{"formula": "cubic AgPb", "sg": "Pm-3m, No. 221", "xc": "EAM (force field)", "alloy formation energy referenced to the Im-3m phases of lead and silver [meV/atom]": 29.42}
{"formula": "cubic AgPb3", "sg": "Fm-3m, No. 225", "xc": "LDA", "remark": "doubtful: the cell and its end members may not have kept one structure", "alloy formation energy referenced to the Im-3m phases of lead and silver [meV/atom]": 153.7}